DFT results

* tetragonal CeRh2B2C (I4/mmm): DFT-r2SCAN average Bader volume per Ce atom 17.9 Å3, average Bader volume per Rh atom 16.0 Å3, average Bader volume per B atom 5.5 Å3, average Bader volume per C atom 14.2 Å3
* tetragonal Ca2PtAu3Sn4 (P-4m2): DFT-r2SCAN average Bader volume per Ca atom 15.7 Å3, average Bader volume per Pt atom 26.6 Å3, average Bader volume per Au atom 28.7 Å3, average Bader volume per Sn atom 23.6 Å3